Formula & Symmetry & System & Theory & Result \\
\hline
(110)-oriented YScAs2 surface & P4/mmm, tetragonal & 8.4-Å-thick slab & DFT (PBEsol) & mean distance to the nearest neighbour 2.745 Å; distance between the film's outermost nuclei 5.854 Å; shortest distance between two atoms 2.635 Å \\
MgZnCl4 & C2/m & sheet, 4 layers & PBE+D3(BJ) & mean distance to the nearest neighbour 2.480 Å; height between the outermost atoms 20.34 Å; mean spacing of the layers 5.857 Å \\